Compound  Space group  Case  Theory  Result
Cd2SSe  R3m  +3% biaxial strain in the (0001) plane  Stillinger-Weber (force field)  volume 27 Å³/atom
TiTaCN  #160  -  rev-vdW-DF2  resistivity times mean free path, ρλ (in the basal plane) 7.094 10⁻¹⁶ Ω m²; resistivity times mean free path, ρλ (along c) 13.40 10⁻¹⁶ Ω m²